r2SCAN+D3(BJ) predicts that rock-salt MgSe (Fm-3m) (+3.6% uniaxial strain along [001], other dimensions held) has an energy relative to the unstrained cell of 9.476 meV/atom and a uniaxial stress, positive in tension of 3.916 GPa. PET-OMat-S (machine-learned potential) gives tetragonal ordered Hg0.5Zn0.5Te (#115) (under biaxial strain of +1.5% in the (001) plane) an energy relative to the unstrained cell of 1.972 meV/atom and a mean in-plane stress, positive in tension of 0.632 GPa. optB86b-vdW predicts that Al4PAsSb2 (R3m) (+3.6% shear strain between [1-100] and [11-20]) has an energy relative to the unstrained cell of 3.835 meV/atom and a shear stress of 1.327 GPa. DFT (r2SCAN) predicts that Sr2AuBiO6 (C2/m) (-0.8% biaxial strain in the (010) plane) has an energy relative to the unstrained cell of 0.945 meV/atom and a mean in-plane stress, positive in tension of -1.254 GPa. MACE-MPA-0 (machine-learned potential) gives tetragonal Co5Al4Ge (#123) (+0.5% uniaxial deformation along [001]) an energy relative to the unstrained cell of 0.186 meV/atom and a uniaxial stress, positive in tension of 1.004 GPa. DFT (r2SCAN) predicts that rutile SnO2 (P42/mnm) (+3.6% uniaxial strain along [001]) has an energy relative to the unstrained cell of 14.69 meV/atom and a uniaxial stress, positive in tension of 10.74 GPa. rSCAN predicts that hexagonal Rb2NaP (#194) (under biaxial strain of +0.75% in the (0001) plane) has an energy relative to the unstrained cell of 0.280 meV/atom and a mean in-plane stress, positive in tension of 0.259 GPa. GFN1-xTB (tight binding) gives orthorhombic B3N2P (#44) (under biaxial strain of +2.4% in the (100) plane) an energy relative to the unstrained cell of 18.90 meV/atom and a mean in-plane stress, positive in tension of 15.54 GPa. rev-vdW-DF2 predicts that 2H-WSe2 (#194) (under +4.5% shear between [1-100] and [11-20]) has an energy relative to the unstrained cell of 9.983 meV/atom and a shear stress of 3.409 GPa. rev-vdW-DF2 predicts that orthorhombic BaCu2GeSe4 (#23) (under biaxial strain of -0.75% in the (001) plane) has an energy relative to the unstrained cell of 0.624 meV/atom and a mean in-plane stress, positive in tension of -0.475 GPa. rigid-ion Morse (force field) predicts that MgSiO3 (C2/m) (+2.4% biaxial strain in the (001) plane, other dimensions held) has an energy relative to the unstrained cell of 11.98 meV/atom and a mean in-plane stress, positive in tension of 7.369 GPa. SevenNet-0 (machine-learned potential) predicts that orthorhombic ordered Ge0.25Sn0.625Si0.125 (#35) (under biaxial strain of +3% in the (001) plane) has an energy relative to the unstrained cell of 10.97 meV/atom and a mean in-plane stress, positive in tension of 1.706 GPa. DFT-PBEsol gives monoclinic K2NaH2F (#8) (under biaxial strain of -1.2% in the (001) plane) an energy relative to the unstrained cell of 0.799 meV/atom and a mean in-plane stress, positive in tension of -0.594 GPa. hybrid DFT (HSE06) predicts that Heusler NbRu2Al (+1.6% strain along [001], no Poisson relaxation) has an energy relative to the unstrained cell of 5.219 meV/atom and a uniaxial stress, positive in tension of 7.160 GPa. TM gives Mg3MoP4 (Pmn21) (-1% uniaxial strain along [100]) an energy relative to the unstrained cell of 0.256 meV/atom and a uniaxial stress, positive in tension of -0.337 GPa. rVV10 predicts that monoclinic ordered GeS1.5Se0.5 (#6) (under biaxial strain of +2% in the (100) plane) has an energy relative to the unstrained cell of 7.517 meV/atom and a mean in-plane stress, positive in tension of 2.725 GPa. DFT-PBEsol predicts that BaZrAsPO8 (Cm) (-2.4% biaxial strain in the (001) plane) has an energy relative to the unstrained cell of 6.431 meV/atom and a mean in-plane stress, positive in tension of -2.830 GPa. DFT-PBEsol predicts that Cs3RbBr4 (Cmmm) (+1% uniaxial strain along [001]) has an energy relative to the unstrained cell of 0.150 meV/atom and a uniaxial stress, positive in tension of 0.107 GPa. DFT-PBEsol predicts that rhombohedral AuBiS2 (#166) (under biaxial strain of -0.75% in the (0001) plane) has an energy relative to the unstrained cell of 0.440 meV/atom and a mean in-plane stress, positive in tension of -0.337 GPa. MS1 gives trigonal ordered GaAs0.5Sb0.5 (#156) (-1.2% uniaxial deformation along [11-20]) an energy relative to the unstrained cell of 0.555 meV/atom and a uniaxial stress, positive in tension of -1.218 GPa. r2SCAN+D3(BJ) gives CuPN2 (I-42d) (-2.4% biaxial strain in the (110) plane, other dimensions held) an energy relative to the unstrained cell of 20.02 meV/atom and a mean in-plane stress, positive in tension of -14.91 GPa. DFT-PBEsol gives orthorhombic NiGe (#62) (+3% strain along [010], no Poisson relaxation) (remark: doubtful) an energy relative to the unstrained cell of 7.197 meV/atom. MEAM (force field) gives B19 VPt (Pmma) (+3% uniaxial strain along [001]) an energy relative to the unstrained cell of 11.47 meV/atom and a uniaxial stress, positive in tension of 7.737 GPa. DFT (r2SCAN) gives trigonal MgCd3Hg2Te6 (#156) (+2.4% uniaxial deformation along [1-100]) an energy relative to the unstrained cell of 2.406 meV/atom and a uniaxial stress, positive in tension of 0.930 GPa.